DFT results

We ran the RPA on the bulk modulus (on r2SCAN's orbitals) on Ti3GeO8 (C222) and found that its bulk modulus by the RPA is 193 GPa.
When Co2Al3 (P-3m1) is calculated with r2SCAN meta-GGA (remark: the magnetic order is undecided), the largest atomic moment is 0.54 μB, the magnetisation is 0.18 T, the size of the spin polarisation at Fermi level is 35 % and the lead of parallel spins over the best other order is 3 meV per magnetic atom.
When V6Cu2O15 (P-1) is calculated with r2SCAN meta-GGA (remark: the magnetic order is undecided), the largest atomic moment is 0.40 μB, the magnetisation is 0.03 T, the size of the spin polarisation at Fermi level is 17 % and the lead of parallel spins over the best other order is -3 meV per magnetic atom.
We ran r2SCAN meta-GGA on TiNaSe2 (R-3m) and found that its energy of formation is -1.40 eV per atom.